crystal & system & method & remark & result \\
\hline
In-Ga-O in the amorphous phase (In:Ga at. ratio 1:1) & O atom (bonded to 3 In and 1 Ga at 1.99 to 2.26 Å) (the higher in coupling of 2 such), defect-free, quenched sample 6 & HSE06 on r2SCAN geometries & such values missed their lab check; a learned potential made the glass & ¹⁷O C_Q 1.51 MHz \\
atomic Al adsorbed on Pt(111) & - & RPBE//rev-vdW-DF2 & the same calculation in rev-vdW-DF2 missed its lab check & formation energy referenced to solid Al -1.25 eV \\
B diffusion along the coincidence interface of Mo(110) with Si-terminated 3C-SiC(111) & matched at 6:5 surface cells, rotated by 19.5°, SiC strained by 2.3% and 0.2% & GGA-PBEsol & the same calculation in r2SCAN missed its lab check; an idealized interface; some host atoms leave their sites in the lowest form & activation energy for diffusion along [-111] (including any defect formation energy) 1.10 eV; activation energy for diffusion along [1-12] (including any defect formation energy) 2.02 eV; activation energy difference relative to bulk diffusion, along the easiest direction -0.14 eV; Qgb − Qv + E_seg (minimum over directions, E_seg < 0 for segregation) -2.25 eV \\
(Li, Y) co-doped layered hexagonal ZnO with 16.7% Li and 16.7% Y on the cation sites, layers held flat & stress-free, one quasi-random Zn32Li8Y8O48 cell & r2SCAN+rVV10 & - & effective coordination number of oxygen 4.2; average first-shell bond length of O 2.051 Å \\
amorphous In-Ga oxide (In:Ga = 1:2) & Ga atom (bonded to 4 O; to 5 O without the defect; 2.53 Å from the defect) at an O vacancy holding two H (charge +2; as one H on metal and a hydroxyl; the missing O was bonded to 1 In and 2 Ga; nearest metals Ga at 1.9 Å, In at 2.2 Å, Ga at 2.5 Å, Ga at 2.8 Å and Ga at 3.6 Å) & HSE06 on r2SCAN geometries & such values missed their lab check; a learned potential made the glass & ⁷¹Ga NMR quadrupolar coupling parameter C_Q 32.0 MHz \\
gaseous ZnEt(nPr) & name: ethyl(propyl)zinc & G0W0@ωB97X-D3(BJ)//ωB97X-D3(BJ) & not checked against measurements & EB of occupied level 14 (numbered from the HOMO, degenerate levels grouped) 19.8 eV; EB of occupied level 15 (numbered from the HOMO, degenerate levels grouped) 21.7 eV; EB of occupied level 16 (numbered from the HOMO, degenerate levels grouped) 23.6 eV; EB of occupied level 17 (numbered from the HOMO, degenerate levels grouped) 24.6 eV \\
(101) surface of α-cristobalite SiO2 with a single-silanol density of 4.9 nm⁻² & etch step (*O)SnF3 + H2O(g) → *OH + SnF3(OH)(g) (H2O breaking the last Sn-O back bond; once the site has reacted with 2 HF; Sn in place of the reacting Si atom; the site also has a dative bond to *OH), 1.63 nm² cell & r2SCAN+rVV10 & - & zero-point vibrational energy (ZPVE) correction to the pre-reaction adsorption energy 0.13 eV \\
Al/Ru-terminated RuAl(110) with adsorbed RuO3 & - & RPBE//rev-vdW-DF2 & the same calculation in rev-vdW-DF2 missed its lab check on binding energies; some starts fell apart, so it may be short-lived & G_ads (harmonic), 10 Pa, 200 °C -2.51 eV; G_ads (harmonic), 10 Pa, 300 °C -2.23 eV; G_ads (harmonic), 10 Pa, 400 °C -1.95 eV \\